r2SCAN+rVV10 predicts that a ferroelectric o-phase (Pca21) Hf0.5Zr0.5O2 (001) layer between two grounded Mo (110) contacts (8 cation planes thick, ordered alloy, bcc Mo strained to fit the film, abrupt single-domain model, polarization counted from cubic fluorite, with Zn in place of all the outermost cations and 1 O removed for each outermost cation at its top interface, polarized toward the top interface) (remark: not checked against measurements; the film became distorted at an interface) has an out-of-plane zero-field polarization of the structure at the film center, relative to cubic fluorite of 56.0 μC/cm², an electric flux density D at mid-thickness of the film of 56.2 μC/cm², an out-of-plane strain εzz in the middle of the film (vs. bulk at the same in-plane lattice constants) of -0.1 % and a bulk value of the average out-of-plane cation–anion polar shift of 0.29 Å.
harmonic transition-state theory on optB88-vdW//rev-vdW-DF2 predicts that the elementary step SiH(CH3)3* → Si(CH3)3* + H* on O-covered Mo(110) with 10.7 preadsorbed O atoms per nm² (1.12 nm² cell) (remark: the same calculation in rev-vdW-DF2 missed its lab check on clean surfaces' barriers; the layer has a lower arrangement that the search missed; the barrier may be too high, as the path starts above the reactants' lowest state; the saddle has no imaginary mode on a rigid slab; may be too fast, as any rise to the separated fragments isn't counted) has a log10 k_fwd (s⁻¹) at 200 °C of 1.9, a log10 k_fwd (s⁻¹) at 300 °C of 3.6 and a log10 k_fwd (s⁻¹) at 400 °C of 4.9.
RPBE on r2SCAN geometries gives Zn on Ni's site in amorphous Ni55W45 (mean over sites) (remark: not checked against measurements; a learned potential made the glass) a substitutional energy with respect to bulk zinc and bulk nickel of 0.37 eV.
HSE06 gives Zn_i point defect near the interface of a-HfO2 on a-InGaZn4O7 (3.9 Å into the amorphous InGaZn4O7 from interface 2, bonded to 4 O at charge +2) (remark: one site in one model; the defect moves or rebonds away from this site) a net spin moment of the cell at charge +2 of 0.00 Bohr magnetons, a Zn–O bond length, the shortest bond of the Zn atom, in charge state +2 of 1.879 Å and an IAO charge of the Zn atom, charge state +2 of 1.47 e.
optB86b-vdW on r2SCAN geometries gives a Zr-on-Al substitution in hexagonal AlCTa2 in P6_3/mmc (remark: not checked against measurements) a defect formation energy of dissolved Zr, chemical potentials fixed by bulk Zr and bulk Al of 0.84 eV.
r2SCAN with HSE06 band edges predicts that Fe on Zn's site in MgZn3Se4 in P-43m (an ordered alloy) (remark: this method missed its lab check on levels) has a zero-phonon line for electron capture in charge state +1 of 1.75 eV, a lattice relaxation energy for electron capture by the +1 charge state of 0.30 eV, an average phonon energy for electron capture in charge state +1 of 24 meV, a Huang–Rhys factor (lower bound) for electron capture in the +1 charge state of 12.4, a classical activation energy for non-radiative electron capture by a centre of charge +1 of 1.79 eV and a 300 K emission peak width (FWHM) for capture of a CBM electron by the +1 charge state of 0.30 eV.
r2SCAN on HSE06 geometries predicts that an In-on-Ga substitution complexed with a Ca-on-Ga substitution in GaN (charge +1, spin 1, about Cs symmetry, nucleus: Ga with 4 N at 1.91 to 1.99 Å, 1.99 Å from the atom with the most spin, mean of 2 alike) has a CQ(⁶⁹Ga) of 20.6 MHz and a spin density integrated over the atom's Voronoi cell of -0.005 electrons.
r²SCAN predicts that Al interstitial at the C-core 30° basal Shockley partial dislocation in hexagonal CSi in P6_3mc (4H polytype, Burgers vector 1/3⟨1-100⟩, line along ⟨11-20⟩, glide plane (0001), core structure: glide set, with its core atoms paired along the line, one defect per 12.3 Å of line) has a shortest interatomic distance from Al in the bulk crystal (charge state +3) of 1.89 Å and a Löwdin charge of Al in the bulk, charge state +3 of 0.89 e.
r²SCAN predicts that polar orthorhombic Hf0.5Zr0.5O2 (space group Pca2_1) with 3.12% of the cations replaced by Ba and 6.25% by Ta (stress-free, one quasi-random Zr15Hf14Ta2BaO64 cell, single domain, axis 1 the long one and 3 along the polarization as counted from fluorite) (remark: not checked against measurements) has an e33 piezoelectric coefficient of -1.46 C m⁻², an e31 piezoelectric coefficient of -2.26 C m⁻², an e32 piezoelectric coefficient of -1.73 C m⁻², an e15 piezoelectric coefficient of -0.28 C m⁻² and an e24 piezoelectric coefficient of 0.80 C m⁻².
HSE06 predicts that the V_Si(H)_4 defect near the interface of a SiO2 overlayer on Si-strained Si0.75Ge0.25(110) (2.9 Å into the Si0.75Ge0.25 from interface 1) (remark: one site in one model; not checked against measurements) has a binding energy (positive if bound) relative to 4 separate atoms of interstitial H 9.5 Å into the Si0.75Ge0.25 (Fermi level at the CBM of Si0.75Ge0.25) of 5.86 eV.
r2SCAN-D4/SMD//B3LYP-D4 with no outer waters gives the conversion of [Sr(H2O)9]²⁺ to dissolved [Sr(C3H2O4)(H2O)7] in water with uptake of one C3H2O4²⁻ and loss of 2 H2O (ligand, in any protonation state: malonate) (remark: the same calculation in ωB97M-V/SMD missed its lab check; the method's mean absolute error on like measurements is 10.1 log units) a log10 of the complex formation constant at 25 °C of 7.2.
RPBE predicts that an ordered alloy with Zr on 1 of 16 W sites in W in Im-3m (neutral W15Zr cell of symmetry Pm-3m) has a mean a-axis lattice parameter in terms of the host cell of 3.212 Å.
PBEsol predicts that randomly placed Ge atoms on Ru sites in Ru in P63/mmc (6.2 per 100 lattice sites) has a DOS at EF of 0.81 states/(eV atom).
HSE06 predicts that Sc on Hf's site next to Ti on Hf's site in monoclinic HfO2 in P21/c (charge 0, spin 1/2, about C1 symmetry, nucleus: Ti with 7 O at 1.82 to 2.36 Å, part of the defect, 4.23 Å from the atom with the most spin) (remark: transition-metal guests' couplings missed their lab check; a lower, rearranged state exists) has a ⁴⁷Ti hyperfine matrix eigenvalue with the smallest absolute value of 0.01 MHz, an intermediate-magnitude principal value of the ⁴⁷Ti hyperfine tensor of 0.03 MHz, a principal titanium-47 hyperfine parameter of greatest magnitude of -0.10 MHz and a core-polarization contribution to the ⁴⁷Ti isotropic hyperfine coupling of -0.06 MHz.
rev-vdW-DF2//r2SCAN+rVV10 gives the reaction O(surface) + H2S(g) → S(surface) + H2O(g) on initially bare rutile SnO2(110), after replacing 4.7 O per nm² by S (1.29 nm² cell) (remark: not checked against measurements; sensitive to the slab's thickness) a mean ΔE_rxn from zero up to this coverage of -0.56 eV and an incremental reaction energy, averaged from 3.1 per nm² up to this coverage of -0.52 eV.
HSE06 gives the C_Si–H complex near the interface between SiO2 and the polar faces of 4H-SiC (3.8 Å into the 4H-SiC from interface 2, the C face, (000-1), of 4H-SiC against SiO2) (remark: one site in one model; the passivant doesn't stay bonded at the defect; not checked against measurements) a passivation energy (negative if exothermic) relative to molecular H2, for EF at the 4H-SiC mid-gap of 0.39 eV.
HSE06 predicts that Pd on Ga's site in β-Ga2O3 in C2/m (on the Ga site with 6 O neighbours at a mean 2.00 Å, net spin 0 μB at charge +1 and 1 μB at charge 0) (remark: from an extrapolated curve; such barriers missed their lab check, and real ones can be far lower) has an electron capture barrier Eb (classical, CCD, initial charge state q = +1) of 0.08 eV.
r2SCAN+rVV10 predicts that hexafluorobutadiene adsorbed on bare wurtzite ZnO(10-10) (coverage 0.75 per nm², intact) (remark: not checked against measurements; a bond of the surface opens) has an adsorption energy, defined as E(adsorbate/surface) − E(surface) − E(free adsorbate) of -2.29 eV.
r2SCAN+rVV10 gives the band of the skeletal bend at N bonded to two C, Hf and Si (mixed with the skeletal bend at Si bonded to N and three Si; Hf-N stretch of N bonded to two C, Hf and Si; one mode per cell) at the reacting site after the step HfCp(NMe2)3 → Hf(C5H5)(NMe2)2* + NMe2* on bare Si(100), with buckled dimers (p(2×2)) (1.2 nm² cell) (remark: the product may have lower forms) a proportion of the band due to the named motion of 30 %.
HSE06 on r2SCAN+rVV10 geometries predicts that layered hexagonal (held flat) AlN with Ca on 16.7% of the cation sites and Hf on 16.7% of the cation sites (clamped to the wurtzite phase's (0001) plane at 0% biaxial strain, one quasi-random Al32Ca8Hf8N48 cell) (remark: not checked against measurements) has an energy referenced to the wurtzite film of 316.7 meV per formula unit.
RPBE on rescaled r2SCAN geometries gives a free-standing (111) slab, 1.12 nm thick, of cubic AlRu in Pm-3m (13 atomic layers, both faces Al-terminated, with 6.5 F atoms/nm² adsorbed in an ordered layer on the top face) (remark: this method missed its lab check on elements' work functions) a (Φ_top + Φ_bottom)/2 of 4.90 eV.
harmonic transition-state theory on rev-vdW-DF2 gives the reaction SiH3CH3* → CH3* + SiH3* on Si-terminated tetragonal WSi2(112) precovered with 6.4 Br per nm² (1.24 nm² cell) (remark: this method missed its lab check on clean surfaces' barriers; the layer has a lower arrangement that the search missed; the surface itself rearranges; the layer rearranges into a higher form than its reference, and a lower one may exist; only an estimate, as no saddle converged) a decadic logarithm of the reactive sticking coefficient at 300 °C in the absence of blocking by the layer of -23.8.
HSE06 on r2SCAN geometries predicts that a Zn atom (bonded to 4 O; 3.90 Å from the defect) at an O vacancy with one H 3.9 Å away (charge -1; as H on metal; the missing O was bonded to 1 Ga and 3 Zn; the metals nearest to the vacant site are Ga at 1.6 Å, Zn at 1.6 Å, Ga at 2.0 Å, Ga at 3.2 Å and Ga at 3.3 Å) in amorphous In-Ga-Zn oxide (In:Ga:Zn = 1:3:2) (remark: such values missed their lab check; a learned potential made the glass; it may ionize in a larger cell; metals trap two of the electrons, and in HSE06 such forms are almost never as stable as charge +1) has a ⁶⁷Zn quadrupole coupling constant (C_Q) of 24.9 MHz.
RPBE on r2SCAN+rVV10 geometries gives a shorted parallel-plate capacitor made of (0001)-oriented WZ GaN and (111)-oriented, vanadium-terminated VN electrodes (8 cation planes thick, rock-salt VN strained to fit the film, single domain) (remark: the same calculation in HSE06 missed its lab check; an interface reacted; carriers spilled into the film in r2SCAN+rVV10, so barriers and fields reflect a pinned band edge, not the interface; in GaN, electron barriers came out too high and hole barriers too low) an EC − EF at the interface that the polarisation points away from of -0.78 eV, a φBn at the interface where P points from the film into the electrode of 1.26 eV, a φBp at the interface where P points from the electrode into the film of 2.75 eV and a hole injection barrier at the electrode to which the polarization points of 0.71 eV.